Calculated properties

Ca2Pd4Sn3Bi [P-4m2] by r²SCAN => occupation n_4d per Pd atom 9.4, mean energy of the filled palladium 4d states measured from the Fermi level -3.29 eV, occupation n_5s per Sn atom 1.5, mean energy of the filled tin 5s states measured from the Fermi level -7.58 eV, occupation n_5p per Sn atom 3.0, mean energy of the filled tin 5p states measured from the Fermi level -2.87 eV
CaPd4Zn2 [Fmmm] by r²SCAN => occupation n_4d per Pd atom 9.6, mean energy of the filled palladium 4d states measured from the Fermi level -2.68 eV, occupation n_3d per Zn atom 10, mean energy of the filled zinc 3d states measured from the Fermi level -7.27 eV
Rb3Bi2ScS6 [C2/m] by r2SCAN+rVV10 => occupation n_4p per Rb atom 6.0, Rb 4p-band center vs. VBM (occupied states) -10.66 eV, occupation n_6s per Bi atom 2.0, Bi 6s-band center vs. VBM (occupied states) -9.63 eV, occupation n_6p per Bi atom 2.1, occupation n_3d per Sc atom 1.5
Pd7SbP2 [I4/mmm] by r²SCAN => occupation n_4d per Pd atom 9.2, mean energy of the filled palladium 4d states measured from the Fermi level -3.52 eV, occupation n_5s per Sb atom 1.6, mean energy of the filled antimony 5s states measured from the Fermi level -10.01 eV, occupation n_5p per Sb atom 3.3, mean energy of the filled antimony 5p states measured from the Fermi level -4.52 eV
Cs2U(BO3)2 [R-3m] by r2SCAN+U => occupation n_5p per Cs atom 5.9, Cs 5p-band center vs. VBM (occupied states) -8.84 eV, occupation n_6d per U atom 1.5, U 6d-band center vs. VBM (occupied states) -5.41 eV, occupation n_5f per U atom 2.7, U 5f-band center vs. VBM (occupied states) -1.09 eV
Sb2O2S [P21/m] by r2SCAN+rVV10 => occupation n_5s per Sb atom 1.6, Sb 5s-band center vs. VBM (occupied states) -6.84 eV, occupation n_5p per Sb atom 1.8, Sb 5p-band center vs. VBM (occupied states) -3.27 eV, occupation n_2p per O atom 5.0, O 2p-band center vs. VBM (occupied states) -3.33 eV
Nb2Rh2In [P4/mbm] by r²SCAN => occupation n_4d per Nb atom 4.1, mean energy of the filled niobium 4d states measured from the Fermi level -2.76 eV, occupation n_4d per Rh atom 8.2, mean energy of the filled rhodium 4d states measured from the Fermi level -3.34 eV, occupation n_5s per In atom 1.0, mean energy of the filled indium 5s states measured from the Fermi level -6.48 eV
Tl2BaCr2O8 [R-3m] by r²SCAN => occupation n_6s per Tl atom 1.8, Tl 6s-band center vs. VBM (occupied states) -2.28 eV, occupation n_6p per Tl atom 0.5, Tl 6p-band center vs. VBM (occupied states) -3.32 eV, occupation n_5p per Ba atom 5.9, Ba 5p-band center vs. VBM (occupied states) -10.47 eV
RbNaSnF6 [Pbcn] by r²SCAN => occupation n_4p per Rb atom 6.0, Rb 4p-band center vs. VBM (occupied states) -6.27 eV, occupation n_5s per Sn atom 0.5, Sn 5s-band center vs. VBM (occupied states) -4.82 eV, occupation n_5p per Sn atom 0.7, Sn 5p-band center vs. VBM (occupied states) -2.58 eV
GeV3O9 [Cc] by r2SCAN+U => occupation n_4s per Ge atom 0.5, Ge 4s-band center vs. VBM (occupied states) -9.45 eV, occupation n_4p per Ge atom 0.8, Ge 4p-band center vs. VBM (occupied states) -6.76 eV, occupation n_3d per V atom 2.9, V 3d-band center vs. VBM (occupied states) -5.05 eV
InSiSe3 [P-31m] by r2SCAN+rVV10 => occupation n_5s per In atom 1.0, In 5s-band center vs. VBM (occupied states) -5.48 eV, occupation n_5p per In atom 1.6, occupation n_3p per Si atom 2.4, occupation n_4p per Se atom 4.4, Se 4p-band center vs. VBM (occupied states) -2.33 eV
orthorhombic LaGaO3 by r²SCAN => occupation n_4p per Ga atom 0.7, Ga 4p-band center vs. VBM (occupied states) -3.42 eV, occupation n_2p per O atom 4.9, O 2p-band center vs. VBM (occupied states) -1.75 eV
TlCaCuCl4 [P21/m] by r2SCAN+rVV10 => occupation n_6s per Tl atom 2.0, Tl 6s-band center vs. VBM (occupied states) -4.60 eV, occupation n_6p per Tl atom 0.7, occupation n_3d per Cu atom 9.8, Cu 3d-band center vs. VBM (occupied states) -0.70 eV, occupation n_3p per Cl atom 5.6
Ag5AuTe4 [C2/m] by r2SCAN+rVV10 => occupation n_4d per Ag atom 9.8, mean energy of the filled silver 4d states measured from the Fermi level -4.49 eV, occupation n_5d per Au atom 9.7, mean energy of the filled gold 5d states measured from the Fermi level -4.30 eV, occupation n_5s per Te atom 1.9, mean energy of the filled tellurium 5s states measured from the Fermi level -11.38 eV
YCo3Ga2 [P-62m] by r²SCAN => occupation n_4p per Ga atom 2.5, mean energy of the filled gallium 4p states measured from the Fermi level -3.25 eV
Mg5Pd3 [I4/mcm] by r²SCAN => occupation n_4d per Pd atom 9.7, mean energy of the filled palladium 4d states measured from the Fermi level -3.11 eV
ScMoO2 [C2/c] by r2SCAN+U => occupation n_3d per Sc atom 1.2, Sc 3d-band center vs. VBM (occupied states) -4.43 eV, occupation n_4d per Mo atom 4.7, Mo 4d-band center vs. VBM (occupied states) -2.17 eV, occupation n_2p per O atom 5.0, O 2p-band center vs. VBM (occupied states) -4.06 eV
C24H42As2Br2Pd [P-1] by r2SCAN+rVV10 => occupation n_1s per H atom 0.6, H 1s-band center vs. VBM (occupied states) -4.97 eV, occupation n_4p per Br atom 5.5, Br 4p-band center vs. VBM (occupied states) -1.53 eV
Sr2Zn2Al [Immm] by r²SCAN => occupation n_3d per Zn atom 10, mean energy of the filled zinc 3d states measured from the Fermi level -7.43 eV, occupation n_3p per Al atom 3.6, mean energy of the filled aluminum 3p states measured from the Fermi level -1.92 eV
Na3NiO3 [P-1] by r2SCAN+U => occupation n_3d per Ni atom 8.0, Ni 3d-band center vs. VBM (occupied states) -3.92 eV, occupation n_2p per O atom 5.2, O 2p-band center vs. VBM (occupied states) -1.81 eV
RbGaSnTe3 [Cmcm] by r2SCAN+rVV10 => occupation n_4p per Rb atom 6.0, mean energy of the filled rubidium 4p states measured from the Fermi level -12.01 eV, occupation n_4s per Ga atom 1.2, mean energy of the filled gallium 4s states measured from the Fermi level -7.33 eV, occupation n_4p per Ga atom 1.9, occupation n_5s per Sn atom 1.9
Hf6PdBi2 [P-62m] by r²SCAN => occupation n_5d per Hf atom 3.1, mean energy of the filled hafnium 5d states measured from the Fermi level -1.95 eV, occupation n_4d per Pd atom 9.0, mean energy of the filled palladium 4d states measured from the Fermi level -4.54 eV, occupation n_6s per Bi atom 1.5, mean energy of the filled bismuth 6s states measured from the Fermi level -12.14 eV
CrSiO2 [P2/c] by r2SCAN+U => occupation n_3d per Cr atom 4.2, mean energy of the filled chromium 3d states measured from the Fermi level -5.02 eV, occupation n_3p per Si atom 2.0, mean energy of the filled silicon 3p states measured from the Fermi level -4.92 eV, occupation n_2p per O atom 5.0, mean energy of the filled oxygen 2p states measured from the Fermi level -7.17 eV
K4InBr4Cl [I4/m] by r2SCAN+rVV10 => occupation n_3p per K atom 6.0, K 3p-band center vs. VBM (occupied states) -13.02 eV, occupation n_5s per In atom 1.9, In 5s-band center vs. VBM (occupied states) -2.41 eV, occupation n_5p per In atom 0.8, occupation n_4p per Br atom 5.7
C10H10Br2Cl4CoN2 [P-1] by r2SCAN+rVV10 => occupation n_2p per N atom 2.8, N 2p-band center vs. VBM (occupied states) -7.33 eV, occupation n_1s per H atom 0.6, H 1s-band center vs. VBM (occupied states) -7.16 eV, occupation n_3d per Co atom 7.3, Co 3d-band center vs. VBM (occupied states) -2.10 eV
CsRbPdSe2 [Imm2] by r2SCAN+rVV10 => occupation n_4p per Se atom 4.9, Se 4p-band center vs. VBM (occupied states) -2.15 eV
RbIO3 [R3m] by r²SCAN => occupation n_4p per Rb atom 6.0, Rb 4p-band center vs. VBM (occupied states) -8.95 eV, occupation n_5p per I atom 2.2, I 5p-band center vs. VBM (occupied states) -5.00 eV, occupation n_2p per O atom 5.0, O 2p-band center vs. VBM (occupied states) -2.20 eV
PbZn(SO4)2 [R-3] by r²SCAN => occupation n_6s per Pb atom 2.0, Pb 6s-band center vs. VBM (occupied states) -5.18 eV, occupation n_6p per Pb atom 0.8, Pb 6p-band center vs. VBM (occupied states) -3.59 eV, occupation n_3d per Zn atom 10, Zn 3d-band center vs. VBM (occupied states) -3.64 eV
MoNi12Ga3 [P4/mmm] by r²SCAN => occupation n_4p per Ga atom 2.5, mean energy of the filled gallium 4p states measured from the Fermi level -4.37 eV
C6H4LiNO3 [C2/c] by r2SCAN+rVV10 => occupation n_1s per H atom 0.7, H 1s-band center vs. VBM (occupied states) -6.05 eV
Sr2Pd4Bi3 [Cmce] by r²SCAN => occupation n_4d per Pd atom 9.5, mean energy of the filled palladium 4d states measured from the Fermi level -2.90 eV, occupation n_6s per Bi atom 1.8, mean energy of the filled bismuth 6s states measured from the Fermi level -11.24 eV, occupation n_6p per Bi atom 3.6, mean energy of the filled bismuth 6p states measured from the Fermi level -3.16 eV
Y8GeSe4S3 [R-3m] by r²SCAN => occupation n_4d per Y atom 2.1, occupation n_4s per Ge atom 1.3, mean energy of the filled germanium 4s states measured from the Fermi level -8.92 eV, occupation n_4p per Ge atom 3.2, mean energy of the filled germanium 4p states measured from the Fermi level -2.34 eV, occupation n_4p per Se atom 4.7